First-principles data

Compound & Symmetry & Case & Method & Remark & Result \\
\hline
VNO & I4$_1$md, tetragonal & - & rev-vdW-DF2 & - & formation energy per atom -1.48 eV atom⁻¹ \\
CsAuMgTe$_2$ & Cmme, orthorhombic & -1.5% equibiaxial strain in (010) & DFT-PBEsol & - & atomic volume 33.8 Å^3/atom \\
Sc$_2$YGaN$_4$ & R3m, rhombohedral & at the lattice parameters of Sc$_2$InGaN$_4$ & DFT-r2SCAN & without LO-TO splitting & top zone-centre optical mode 681 1/cm \\
ZnCd2HgSe4 & Cm & - & DFT-HSE06 & - & calculated bandgap energy 1.13 eV \\
MoAu & Pmmn & - & rMS-RPBEl & - & atomic volume 16.3 Å^3/atom \\
Ni$_5$Ag & P4/mmm, tetragonal & - & rVV10+SOC & - & calculated bandgap energy 0.00 eV \\
ordered In$_{0.8}$Ga$_{0.2}$P$_{0.8}$As$_{0.2}$ & I$\bar{4}$m2, tetragonal & under 1 GPa & r²SCAN+SOC & - & calculated lowest direct bandgap 0.911 eV \\
NaCdPO4 & I-4 & -1.5% biaxial strain in the (100) plane & DFT-r2SCAN & - & lowest optical phonon frequency at Γ (imaginary shown as negative) 99.14 1/cm; average electronic part of the relative permittivity 2.468; n$_∞$ (orientational average) 1.571 \\
CrRu & Pm$\bar{3}$m, cubic & - & PBEsol+SOC & - & net magnetic moment μ 0.90 μB per atom \\
FeCu$_2$In$_4$ & I4/mmm, tetragonal & - & DFT-HSE06 & not the ground state & calculated bandgap energy 0.00 eV \\
MoSn$_2$ & I4/mcm, tetragonal & - & WC & - & electronic density of states near the Fermi level (within about 0.4 eV) 0.504 states/eV per atom \\
HfFe5 & Cmmm & - & DFT-PBEsol & - & net magnetic moment μ 1.63 μB per atom \\